Calculated properties

gas-phase dipolar dissociation e⁻ + Mo(CO)5(OH2) → Mo(CO)4(OH2)⁻ + CO⁺ + e⁻ by PBE0-D3(BJ)//ωB97X-D3(BJ) (remark: not checked against measurements) → thermochemical threshold Eth(0 K) 14.29 eV
gas-phase reaction SbH2(OMe) → SbH + MeOH by r²SCAN-D4//PBE0-D3(BJ) (remark: not checked against measurements) → ΔH_rxn at 298 K 95.9 kJ mol⁻¹
CsCl-type LiAg by DFT-r2SCAN (remark: not checked against measurements) → percentage Li s character of the projected density of states at the Fermi level 40 %, Li p contribution to the projected density of states at the Fermi level 13 %, percentage Ag s character of the projected density of states at the Fermi level 25 %, Ag p contribution to the projected density of states at the Fermi level 17 %, Ag d-orbital share of the PDOS at EF 6 %
a-In–Ga–Zn–O with cation ratio In:Ga:Zn = 1:1:4, O atom (bonded to 1 In and 3 Zn; 3.45 Å from the defect) at interstitial H (charge -1; as a hydroxyl; nearest metals Zn at 2.5 Å, Zn at 2.5 Å, Zn at 2.5 Å, Zn at 2.6 Å and Zn at 3.1 Å) by HSE06 on r²SCAN geometries (remark: such values missed their lab check; a learned potential made the glass; metals trap two of the electrons, and in HSE06 such forms are almost never as stable as charge +1) → electric quadrupole coupling constant C_Q of the O-17 nucleus 2.73 MHz
aqueous half-reaction [MoOF5(OH)]²⁻ + H⁺ + e⁻ ⇌ [MoOF5]²⁻ + H2O by PBE0-D3(BJ)/SMD//B3LYP-D4 with 12 explicit outer waters (remark: the method's mean absolute error on like measurements is 0.19 V) → standard reduction potential on the SHE scale 1.57 V
reaction H2O + Ge(SiH3)2(OSiH3)2 → Ge(OH)(SiH3)(OSiH3)2 + SiH4 in aqueous solution, 1 molar in pure water, molecules treated as undissociated, explicit solvent omitted by ωB97M-V/SMD//B3LYP-D4 (remark: checked against only a few measurements) → change in Gibbs energy on reaction at 25 °C -41.9 kJ mol⁻¹, Eel(products) − Eel(reactants) -24.3 kJ mol⁻¹
gaseous HfCl2, name: hafnium dichloride by ωB97X-D3(BJ) → Hf Hirshfeld charge 0.45 e, Hirshfeld charge on each Cl atom -0.22 e
SH⁻ + GeH3 fragmentation channel in DEA to gaseous GeH3(SH) by r²SCAN-D4//ωB97X-D3(BJ) (remark: not checked against measurements) → thermochemical threshold Eth(0 K) 0.99 eV
Sn(SiH3) → Sn + SiH3 (gas phase) by B2GP-PLYP-D3(BJ)//ωB97X-D3(BJ) (remark: not checked against measurements; an atom's spin-orbit lowering may be too small) → energy required to break the bond at T = 0 K 2.17 eV
ZrCl3 + HCl abstraction channel of the gas-phase H + ZrCl4 reaction by ωB97M-V//ωB97X-D3(BJ) → κ_Eck at 100 °C for the highest-lying TS 1.1, κ_Eck at 200 °C for the highest-lying TS 1.1, κ_Eck at 300 °C for the highest-lying TS 1, κ_Eck at 400 °C for the highest-lying TS 1
the reaction N2* → 2 N* on Rh(111) precovered with 9.9 O per nm², 1.01 nm² cell by harmonic transition-state theory on r²SCAN+rVV10//rev-vdW-DF2 (remark: the same calculation in rev-vdW-DF2 missed its lab check on clean surfaces' barriers; the layer rearranges into a higher form than its reference, and a lower one may exist; the barrier may be too high, as the path starts above the reactants' lowest state; the search may have missed a lower arrangement of the layer; the slab's lower magnetic state isn't used) → lg(k_rev/s⁻¹) at 300 °C, site-normalised, unit coverages 0.5
zinc(II) oxide (ZnO), Au substituting for Zn, defect charge -1, with off-site relaxation of Au, no phonon scattering by electrons or holes, mean over crystal directions by r²SCAN + T-matrix and Boltzmann transport (remark: this method missed its lab check on dopants that give free carriers; the defect's scattering is probably a little low) → lattice contribution to the thermal conductivity at 300 K with 1 × 10¹⁷ defects per cm³ 47.9 W/m-K, lattice component of the thermal conductivity at 300 K with 1 × 10¹⁸ defects per cm³ 46.8 W/m-K, κ_lat(300 K) at a defect concentration of 1×10¹⁹ cm⁻³ 39.9 W/m-K, lattice thermal conductivity at 300 K for a defect concentration of 1 × 10²⁰ cm⁻³ 23.3 W/m-K, lattice thermal conductivity κL (300 K, 1e21 defects/cm³) 8.00 W/m-K